Task: estimate the GGA-PBEsol result for PbSiS4 (I-4).
Answer: CBM effective mass 0.59 mₑ

Task: estimate the DFT-LDA result for TiAl3 (Pmm2).
Answer: density of states within about 0.2 eV of the Fermi energy 0.631 states/eV per atom, average v_F 4.663 10⁵ m/s and E − E(C2/m) -95.28 meV/atom

Task: estimate the GGA-PBE result for HfZr2TiN4 (Imm2) (-0.75% biaxial strain in the (001) plane).
Answer: length of lattice vector a 3.105 Å, cell length b 10.73 Å, c-axis lattice parameter 5.432 Å, density 8.532 g/cm³, ⟨d_NN⟩ 2.224 Å and shortest Ti–neighbor distance in the first coordination shell 2.202 Å

Task: estimate the DFT-LDA result for Ta2Mo2O11 (R-3m) (at 2 GPa).
Answer: calculated band gap 2.50 eV

Task: estimate the GGA-PBE result for CoIr (P4mm).
Answer: density 16.29 g/cm³, ⟨d_NN⟩ 2.564 Å, length of lattice vector a 2.680 Å and c-axis lattice parameter 14.25 Å

Q: What does SevenNet-0+D3(BJ) (machine-learned potential) give for Zn2NCl (P3m1) (+3% biaxial strain in the (0001) plane)?
A: The wavenumber of the lowest-lying optical phonon at the Brillouin zone centre (negative if imaginary) is 60.80 1/cm.

Q: What does PBE+U give for Eu5Bi2P2 (Cmce)?
A: The heat of formation is -0.93 eV per atom.

Q: What does MACE-MPA-0 (machine-learned potential) give for Pt2NiAg2Cu7 (Pmmm) (at 12 GPa)?
A: The cell volume per atom is 12.6 Å³/atom.

Task: estimate the PET-OMat-S (machine-learned potential) result for PtIrAl (P3m1).
Answer: G_H 92.58 GPa, E_Hill 242.7 GPa, elastic modulus C11 353.6 GPa, elastic modulus C12 151.7 GPa, elastic modulus C13 122.5 GPa and elastic modulus C33 423.7 GPa

Q: What does HSEsol give for a sheet of GeS (+1% biaxial strain in its plane)?
A: The E_vac − E_CBM is 3.18 eV.

Q: What does r2SCAN+rVV10 give for trigonal Se (P3221) (-1.2% biaxial strain in the (0001) plane)?
A: The wavenumber of the lowest-lying optical phonon at the Brillouin zone centre (negative if imaginary) is 112.8 1/cm.

Task: estimate the SevenNet-l3i5 (machine-learned potential) result for Ba2HfPbO6 (P4/mmm) (+3% uniaxial strain along [100]).
Answer: cell volume per atom 15.9 Å³/atom